optB88-vdW//r2SCAN+rVV10 predicts that the reaction [C6H17N2Si]* + HfCp(NMe2)3 → NMe2* + [C6H17N2Si]Hf(C5H5)(NMe2)2* (HfCp(NMe2)3 = (cyclopentadienyl)tris(dimethylamido)hafnium) at a full inhibitor layer of bis(dimethylamino)dimethylsilane (bound by SiMe2(NMe2)2 → SiC6H17N2* + ½ H2; 1.9 per nm²) on pristine Ru(0001) (cell footprint 1.57 nm²) (remark: not checked against measurements; a structure isn't fully relaxed; from a constrained structure, not a true saddle) has an apparent barrier (transition state vs. separated reactants) of 2.51 eV and an energy barrier with respect to the adsorbed state of 3.46 eV.
optB88-vdW//r2SCAN+rVV10 predicts that the reaction Ru(tmm)(CO)3 → Ru(tmm)(CO)2* + CO* (Ru(tmm)(CO)3 = tricarbonyl(trimethylenemethane)ruthenium) at a full inhibitor layer of 1-hexyne (bound by BuCCH → C6H9* + ½ H2; 5.6 per nm²) on bare TiN(100) (1.78 nm² cell) (remark: not checked against measurements; a higher saddle may lie on the way; a spectator ligand has slipped on or left its metal; an unconfirmed saddle; the inhibitors move aside, over an unknown barrier) has an apparent barrier (transition state vs. separated reactants) of 2.20 eV and a transition-state destabilization by the inhibitor (positive if raised), inhibited minus uninhibited surface at their respective best sites of 2.77 eV.